A surface Hf atom (bonded to 4 O and 2 F, and to N of the adsorbate; 1.1 Å below the adsorbate-free surface's top heavy atom) beside intact adsorbed NF3 on fluorinated monoclinic HfO$_2$(001) surface with 7.6 bridging F atoms per nm² (coverage 0.95 per nm²) was studied in PBEsol ΔSCF on r2SCAN+rVV10 geometries (remark: its lab check passed, but had no case like this; one of several forms of this termination; the surface is metastable, as it has a lower form; its calibration, in a metal, may not carry over; at best metastable, as a reacted form is lower; less sure for a transition metal in a compound), where its E$_B$(Hf 4f7/2) (adsorbate-free surface E$_{vac}$ = 0, calibrated to one experimental line) equals 22.29 eV.